Simulation summary

DFT (LDA) gives rutile-structured TiO₂ ((100) film at -0.5% biaxial strain, space group Pnnm, the ideal rutile cell's axes, single domain at 0 K and fixed strain) (remark: the same calculation in r2SCAN+rVV10 missed its lab check; undoped rutile TiO2 comes out much too soft) an out-of-plane ε_r between E = −1 and +1 MV/cm of 170, an induced OOP polarization at a bias field of 1 MV/cm of 15.00 μC cm⁻² and an out-of-plane energy storage density at 1 MV/cm of 7.07 J/cm³. B3LYP-D4/C-PCM with no outer waters gives aqueous [Fe(NH3)3(H2O)3]³⁺ (octahedral, sextet) a bond length d(Fe–N_ammonia) of 2.105 Å and a Fe–O(H2O) bond length of 2.091 Å. DFT-HSE06 predicts that N on O's site in HfO2 (space group Pca21) (in its lowest form at each charge) (remark: not checked against measurements) has a formation energy relative to the unstrained crystal at -1.5% hydrostatic volume strain, charge -1, Fermi energy at the valence band edge of 60 meV, a formation energy relative to the unstrained crystal at +1.5% hydrostatic volume strain, charge -1, Fermi energy at the valence band edge of -51 meV, a ΔE_form (-2% biaxial strain, (001) plane, q = -1, E_F at VBM) of 53 meV, a ΔE_form (+2% biaxial strain, (001) plane, q = -1, E_F at VBM) of -47 meV, a ΔE^f (q = -1, E_F = E_v, σ ∥ [100], ε = -1%) of -14 meV and a ΔE^f (q = -1, E_F = E_v, σ ∥ [100], ε = +1%) of 16 meV. r2SCAN+rVV10 predicts that the reaction O-H* + HfCp2Cl2 → O-Hf(C5H5)Cl2* + CpH (HfCp2Cl2 = dichlorobis(cyclopentadienyl)hafnium) at a full inhibitor layer of acetic acid (bound by AcOH + OH* → C2H3O2* + H2O; 3.4 per nm²), less one molecule per cell, on a-SiO₂ with an OH site density of 4.1 sites/nm² (slab cell with a surface area of 1.45 nm²) (remark: not checked against measurements; one patch of a glass that a learned potential made; the slab has a lower form) has a transition-state energy relative to the separated reactants of 0.83 eV, a reaction barrier from the adsorbed state of 1.78 eV, a ΔE_TS, inhibited minus uninhibited surface, each at its best site of 0.76 eV, an adsorbed-product state energy with respect to the isolated reactants of -0.52 eV and a net reaction energy with reactants and products at infinite separation of -0.06 eV. r2SCAN on r2SCAN+rVV10 geometries gives a free-standing (111) film of 5 cation layers cut from cubic (fluorite, Fm-3m) CeO2 (with 1 H2O taken up on each face per 51 Å² cell) (remark: not checked against measurements; sensitive to the arrangement of H) an absolute vacuum-level difference between the two surfaces of 0.01 eV. harmonic transition-state theory on r2SCAN+rVV10//rev-vdW-DF2 gives I atom transfer from adsorbed SiH₂I₂ to the Si-terminated TaSi₂(101̄2) surface, leaving SiH₂I* (remark: the same calculation in rev-vdW-DF2 missed its lab check on barriers; the surface itself rearranges; it probably has a faster way to split) a log10 of the reverse rate coefficient in s⁻¹ per surface site at 300 °C, for unit coverages of the reacting species of 3.3. DFT-r2SCAN predicts that a single Cl-for-O substitution in an amorphous oxide with cation composition In:Ga:Zn = 1:3:6 (at an O site originally bonded to In at 2.12 Å, Zn at 2.15 Å, In at 2.29 Å, In at 2.41 Å, Fermi level at the conduction band minimum, against ½Cl2 and ½O2) (remark: a learned potential made the glass; not checked against measurements; one site in one model) has an E^f (q = -1) of 0.64 eV. transition-state theory with Eckart tunneling on PBE0-D3(BJ)//ωB97X-D3(BJ) gives the gas-phase abstraction Nb((CH3)3CN)(N(CH3)2)3 + H → Nb((CH3)3CN)(CH3NCH2)(N(CH3)2)2 + H2 (remark: not checked against measurements) a log10 of the bimolecular rate constant in cm³/(molecule·s) at 100 °C (high-pressure limit) of -10.4, a log10 of the bimolecular rate constant in cm³/(molecule·s) at 200 °C (high-pressure limit) of -10.4, a log10 of the bimolecular rate constant in cm³/(molecule·s) at 300 °C (high-pressure limit) of -10.3 and a log10 of the bimolecular rate constant in cm³/(molecule·s) at 400 °C (high-pressure limit) of -10.3.